gaseous ClNO2⁺, doublet, in loosely held pieces, cation of: nitryl chloride | ωB97X-D3(BJ) | N partial atomic charge (Hirshfeld) 0.50 e | Hirshfeld charge on each O atom 0.21 e | Cl partial atomic charge (Hirshfeld) 0.07 e | spin population (Hirshfeld) of the nitrogen atom 0.00 | Hirshfeld ρs per O atom 0.00 | spin population (Hirshfeld) of the chlorine atom 1.00
gaseous NHBr2⁻, doublet, in loosely held pieces, anion of: dibromoamine | ωB97X-D3(BJ) | N partial atomic charge (Hirshfeld) -0.23 e | H partial atomic charge (Hirshfeld) 0.07 e | algebraically smallest Hirshfeld charge of an individual bromine atom -0.81 e | most positive bromine Hirshfeld atomic charge -0.04 e | spin population (Hirshfeld) of the nitrogen atom 0.80 | spin population (Hirshfeld) of the hydrogen atom 0.04
gaseous NBr3⁻, doublet, anion of: nitrogen tribromide | ωB97X-D3(BJ) | N partial atomic charge (Hirshfeld) -0.18 e | algebraically smallest Hirshfeld charge of an individual bromine atom -0.60 e | most positive bromine Hirshfeld atomic charge -0.11 e | spin population (Hirshfeld) of the nitrogen atom 0.57 | lowest Hirshfeld spin population on a single Br atom 0.05 | maximum Hirshfeld net spin (α − β) at any one bromine centre 0.33
gaseous H2NO⁺, singlet, cation of: aminoxyl radical | ωB97X-D3(BJ) | N partial atomic charge (Hirshfeld) 0.30 e | O partial atomic charge (Hirshfeld) 0.17 e | Hirshfeld charge on each H atom 0.27 e
gaseous NClBr2⁻, doublet, anion of: dibromochloroamine | ωB97X-D3(BJ) | N partial atomic charge (Hirshfeld) -0.16 e | Cl partial atomic charge (Hirshfeld) -0.09 e | algebraically smallest Hirshfeld charge of an individual bromine atom -0.64 e | most positive bromine Hirshfeld atomic charge -0.10 e | spin population (Hirshfeld) of the nitrogen atom 0.58 | spin population (Hirshfeld) of the chlorine atom 0.08
gaseous BrNO⁻, doublet, in loosely held pieces, anion of: nitrosyl bromide | ωB97X-D3(BJ) | N partial atomic charge (Hirshfeld) -0.04 e | O partial atomic charge (Hirshfeld) -0.09 e | Br partial atomic charge (Hirshfeld) -0.87 e | spin population (Hirshfeld) of the nitrogen atom 0.65 | spin population (Hirshfeld) of the oxygen atom 0.35 | spin population (Hirshfeld) of the bromine atom 0.00
gaseous NCO⁺, triplet, cation of: the neutral radical of the isocyanato ligand | ωB97X-D3(BJ) | N partial atomic charge (Hirshfeld) 0.31 e | C partial atomic charge (Hirshfeld) 0.52 e | O partial atomic charge (Hirshfeld) 0.17 e | spin population (Hirshfeld) of the nitrogen atom 1.52 | spin population (Hirshfeld) of the carbon atom 0.10 | spin population (Hirshfeld) of the oxygen atom 0.38
gaseous NCl⁻, doublet, anion of: nitrogen monochloride | ωB97X-D3(BJ) (remark: the ion is at best metastable) | N partial atomic charge (Hirshfeld) -0.65 e | Cl partial atomic charge (Hirshfeld) -0.35 e | spin population (Hirshfeld) of the nitrogen atom 0.88 | spin population (Hirshfeld) of the chlorine atom 0.12
gaseous NO, name: nitric oxide | ωB97X-D3(BJ) | N partial atomic charge (Hirshfeld) 0.02 e | O partial atomic charge (Hirshfeld) -0.02 e | spin population (Hirshfeld) of the nitrogen atom 0.65 | spin population (Hirshfeld) of the oxygen atom 0.35
gaseous F3NO, name: trifluoramine oxide | ωB97X-D3(BJ) | N partial atomic charge (Hirshfeld) 0.31 e | O partial atomic charge (Hirshfeld) -0.14 e | Hirshfeld charge on each F atom -0.06 e
gaseous NO2⁺, singlet, cation of: nitrogen dioxide | ωB97X-D3(BJ) | N partial atomic charge (Hirshfeld) 0.54 e | Hirshfeld charge on each O atom 0.23 e
gaseous HNO⁺, doublet, cation of: nitroxyl | ωB97X-D3(BJ) | N partial atomic charge (Hirshfeld) 0.38 e | O partial atomic charge (Hirshfeld) 0.30 e | H partial atomic charge (Hirshfeld) 0.32 e | spin population (Hirshfeld) of the nitrogen atom 0.43 | spin population (Hirshfeld) of the oxygen atom 0.46 | spin population (Hirshfeld) of the hydrogen atom 0.11